Simulation summary

MgHfZnCd (Pmmm, no. 47) was studied in r²SCAN, where its cell volume per atom equals 19 Å^3/atom.